Simulation summary

harmonic transition-state theory on rev-vdW-DF2 predicts that the reaction SiI3CH3* → SiI2CH3* + I* on Sc/Si-terminated ScSi(010) (axes c < a < b) (remark: this method missed its lab check on barriers; it probably has a faster way to split; an earlier saddle may be higher; a reactant or product has no intact minimum) has a log10 of the reverse reaction rate per site in s⁻¹ at unit coverages and 300 °C of -2.1.
r²SCAN predicts that an O atom (bonded to 1 In and 2 Ga; 3.07 Å from the defect) at an O vacancy holding one H (charge +1; as H on metal; the missing O was bonded to 2 Ga and 1 Zn; nearest metals Ga at 1.7 Å, Ga at 2.2 Å, Zn at 2.7 Å, Ga at 2.9 Å and Ga at 3.5 Å) in amorphous In-Ga-Zn oxide (In:Ga:Zn = 1:4:1) (remark: such values missed their lab check; a learned potential made the glass) has a ¹⁷O quadrupole coupling constant (C_Q) of 4.57 MHz and a quadrupolar asymmetry parameter η$_{Q}$ of 0.32.
r²SCAN gives nickel diffusion via vacancies in TiSi (titanium monosilicide) in Pnma, no. 62 (on Si's site, paired with a vacancy of Si, axes b < c < a) (remark: not checked against measurements; an upper bound; activation energies built on it missed their lab check) a migration energy along [010] of 2.89 eV, an E$_{m}$ (3D), upper bound of 2.99 eV and an E$_{saddle}$,max (solute hops) − E$_{min}$ (solute–vacancy pair) of 1.30 eV.
PBEsol ΔSCF on r2SCAN+rVV10 geometries predicts that a Cl atom (in ClMo; bonded to Mo, and to 3 Ta of the surface) of reacted MoO2Cl2 (split into ClMo (on Ta), 2 × O (on Ta) and Cl (on Ta)) on bare θ-TaN(0001), ending in Ta (coverage 1.12 per nm²) (remark: its lab check passed, but had no case like this; the surface is metastable, as it has a lower form; other products may be lower) has a Cl 2p3/2 binding energy (referenced to the Fermi level, calibrated to one measured line) of 200.63 eV.
TASK gives regular As-As bond + 2 F, near the Al$_{2}$O$_{3}$/GaAs(001) interface, As-terminated (1.0 Å into the GaAs from interface 1, the upper As-terminated (001) face of GaAs against Al2O3) (remark: one site in one model; one charge is only metastable; the passivant doesn't stay bonded at the defect; the defect moves or rebonds away from this site; the same calculation in HSE06 missed its lab check) a (0/-2) charge transition level above the VBM of GaAs of -1.18 eV and a (-1/-2) charge transition level above the VBM of GaAs of -2.67 eV.
RPBE//rev-vdW-DF2 gives Mo(NH$_{3}$)(CO)$_{6}$_ads → Mo(NH$_{3}$)(CO)$_{5}$_ads + CO_ads on Mo$_{2}$N(001) (β phase, Mo/N surface termination) (remark: this method puts whole depositions too far uphill) a reaction energy with each species adsorbed separately of -2.42 eV.
harmonic transition-state theory on rev-vdW-DF2 predicts that the conversion of surface-bound CH$_{3}$CH(CH$_{3}$)OH to surface-bound CH$_{3}$CH(CH$_{3}$)O and one H adatom on Mo(110) with acac preadsorbed at an areal density of 2.3 nm⁻² (1.75 nm² cell, acac: acetylacetonate) (remark: this method missed its lab check on clean surfaces' barriers; the layer has a lower arrangement that the search missed; may be too fast, as any rise to the separated fragments isn't counted) has a log₁₀ of the forward rate constant k$_{f}$ (s⁻¹) at 200 °C of 12.7, a log₁₀ of the forward rate constant k$_{f}$ (s⁻¹) at 300 °C of 12.8 and a log₁₀ of the forward rate constant k$_{f}$ (s⁻¹) at 400 °C of 12.8.
DD-r2SCAN predicts that the Zr$_{Si}$–O$_{i}$ pair in alpha-quartz silica (in its lowest form at each charge) (remark: the supercell may bias an open shell's anisotropy; not checked against measurements) has a lowest principal value of the elastic dipole tensor for q = -1, E$_{F}$ = E$_{VBM}$ (positive = expansive) of 1.6 eV, an intermediate principal component of the defect elastic dipole in charge state -1, Fermi energy at the valence-band maximum, positive for a defect that expands the host of 8.5 eV and a largest principal value of the elastic dipole tensor in charge state -1 with the Fermi level at the VBM (positive for lattice expansion) of 12.0 eV.
a mean-field microkinetic model on r2SCAN+rVV10//rev-vdW-DF2 (worse than guessing on published processes) predicts that thermal (non-plasma) ALD of MoSi$_{2}$ on the Mo/Si-terminated tetragonal MoSi$_{2}$(110) surface, MoF$_{6}$ first, then SiHCl$_{3}$, then H$_{2}$ (doses: 10 Pa for 2 s then 100 Pa for 10 s then 100 Pa for 10 s, with 5 s purges) (remark: this model missed its lab check; some by-products' volatility is assumed; saturation is unsure, as dense layers rebuild the surface; no growth of MoSi2; that may be false, as this functional puts deposition too far uphill; the amount may depend on the film's assumed reach) has a net areal density of Mo atoms added per cycle at 100 °C of 0.00 atoms/nm², a net areal density of Si atoms added per cycle at 100 °C of 0.00 atoms/nm², a net areal density of Mo atoms added per cycle at 200 °C of 0.00 atoms/nm² and a net areal density of Si atoms added per cycle at 200 °C of 0.00 atoms/nm².
HSE06 predicts that an O vacancy near the interface of amorphous La2O3 on amorphous SiO2 (3.1 Å into the amorphous La2O3 from interface 1, at a site bonded to 4 La) (remark: one site in one model; the glass itself may hold the carrier; a lower structure may be missing; this method missed its lab check) has a charge transition level above the a-La$_{2}$O$_{3}$ VBM for +2 → +1, at the fixed geometry of the initial charge state of 4.74 eV, a structural relaxation energy after vertical charging, q = +2 to q = +1 of 0.93 eV, a charge transition level above the a-La$_{2}$O$_{3}$ VBM for +1 → +2, at the fixed geometry of the initial charge state of 2.80 eV, a structural relaxation energy after vertical charging, q = +1 to q = +2 of 1.01 eV and a mass-weighted atomic displacement on charge capture or emission, ΔQ (+2/+1) of 3.7 amu^½ Å.
RPBE//rev-vdW-DF2 predicts that the elementary step BH$_{3}$* + Cl* ⟶ BH$_{2}$* + HCl* on Cl-precovered Ir(111) at 7.8 Cl per nm² (1.03 nm² cell) (remark: the layer rearranges into a higher form than its reference, and a lower one may exist; the search may have missed a lower arrangement of the layer; it binds differently on the clean surface; the clean surface's value is doubtful; further bonds break past the saddle) has a transition-state destabilisation relative to the clean surface, both energies referenced to the gas (positive = less stable) of 2.12 eV.
HSE06 gives the Sc$_{Ga}$–Be$_{i}$ pair in GaN (gallium nitride) (in its lowest form at each charge) (remark: not checked against measurements) a defect relaxation volume in charge state +2 at E$_{F}$ = E$_{VBM}$ of 12.4 Å^3, a V$_{rel}$ (q = +2, E$_{F}$ = CBM) of 24.6 Å^3, a linear strain dependence of the formation energy under in-plane biaxial tension on (001), defect charge +2, Fermi level pinned at the valence band edge of -266 meV/%, a minimum ∂E$_{form}$/∂ε over orientations, uniaxial tension along [100] with lateral relaxation, charge state +2, Fermi level at E$_{v}$ of -100 meV/% and a formation energy change per unit tensile strain under [100] uniaxial stress, highest value over orientations, q = +2, E$_{F}$ at the valence band maximum of -71 meV/%.